According to PBEsol, CaBaS₂ (space group No. 166) (remark: doubtful) has a mean lattice thermal conductivity at 300 K of 4.355 W/(m K), a lattice thermal conductivity across the c axis at 300 K of 4.556 W/(m K), a lattice thermal conductivity along the c axis at 300 K of 3.952 W/(m K) and a mean lattice thermal conductivity at 300 K with a single isotope of each element of 4.404 W/(m K).